| Compound | Symmetry | Functional | Remark | Energy change ΔE on separating out solid tellurium [eV per Te atom] |
|---|---|---|---|---|
| CaMg4Te5 | C2/m | r2SCAN+rVV10 | the crystal is unstable | 1.96 |